{"compound": "AgYMgTe3", "space_group": "R3m", "method": "DFT-r2SCAN", "magnetic moment per atom [μ_B/atom]": 0.0}